Calculated properties

| compound | symmetry | theory | remark | HCOO adsorption energy (HSE06) [eV] | COOH adsorption energy minus HCOO adsorption energy with the HSE06 hybrid functional [eV] |
|---|---|---|---|---|---|
| Bi₃Au₅ReSb₃As₆(101̄1) surface | P3̄ | the study of adsorption in HSE06 (starting from r2SCAN's structures) | on one of two sides that nearly tie | -0.89 | 0.37 |